DFT results

formula	case	method	mean Bader charge of N [e]
Hf0.5Zr0.5O2 (orthorhombic, Pca21, polar) with 1.56% of the anions replaced by N and 1.56% by F	zero pressure, one Hf16Zr16O62NF SQS	r²SCAN+rVV10	-1.70